DFT results

aqueous-phase scission of the Si-O linkage by NH3 in the Si(CH3)3-OSiH3 cluster representing a low-κ SiCOH dielectric, 3 added explicit waters, c(etchant) = 1 mol/L, along the associative path / LC-ωPBE-D3(BJ)/SMD//B3LYP-D4 (remark: this method missed its lab check; in ωB97M-V/SMD it lies below a neighboring minimum, so is no barrier from that side) / free energy of the Si–N bond-forming transition state TS1 relative to the isolated reactants at 25 °C 75.4 kJ/mol